| crystal | space group | system | theory | remark | result |
|---|---|---|---|---|---|
| AcLaTl2Se3S | Pm | - | LAK | doubtful: it includes the strain energy of another functional's geometry | energy of mixing from AcLaTl2Se4 and AcLaTl2S4 in the P2/m structure 3.552 meV/atom |
| TiMoN | P4/nmm | - | PET-OMAD-S (machine-learned potential) | - | bulk modulus 255 GPa |
| MgZn4S4Te | P1 | - | B3LYP | doubtful: it includes the strain energy of another functional's geometry | energy of mixing from Zn5S4Te and Mg5S4Te in the I-4 structure 7.323 meV/atom |
| Ga4Al2P3As3 | P-4m2 | +3% uniaxial strain along [100] | DFT-PBEsol | - | lowest optical phonon at the zone centre (negative if imaginary) 57.43 cm⁻¹ |